{"formula": "Zr3TiO8", "sg": "Amm2", "case": "at 8 GPa", "xc": "LDA", "remark": "doubtful", "hole effective mass m_h* harmonically averaged over directions [m0]": 1.654}
{"formula": "calcite-type GaBO3", "sg": "R-3c", "case": "+2.4% biaxial strain in the (0001) plane, other dimensions held", "xc": "PBEsol", "remark": "doubtful", "hole effective mass m_h* harmonically averaged over directions [m0]": 1.421}
{"formula": "WSe3", "sg": "P4/ncc", "xc": "HSE06", "calculated minimum vertical band gap [eV]": 0.938}
{"formula": "ordered W0.25Mo0.75S2", "sg": "P-6m2, #187", "case": "-2.4% biaxial strain in (0001), no Poisson relaxation", "xc": "rVV10", "lowest zone-centre optic mode frequency (negative when imaginary) [1/cm]": 20.80}
{"formula": "MgPbSe2", "sg": "R-3m", "xc": "PBEsol", "calculated band-gap energy [eV]": 0.64}
{"formula": "BaAlSiH", "sg": "P3m1, #156", "case": "+3% biaxial strain in (10-10), no Poisson relaxation", "xc": "PET-OMAD-S+D3(BJ) (machine-learned potential)", "total energy per atom referenced to zero strain [meV per atom]": 12.71, "average in-plane stress (tensile positive) [GPa]": 3.276}
{"formula": "La4N2S3", "sg": "Pnnm, #58", "xc": "PBE", "formation energy per atom [eV per atom]": -1.93}
{"formula": "CsGd2Ag3Te5", "sg": "Cmcm, #63", "xc": "PBE+U", "formation energy per atom [eV per atom]": -1.08}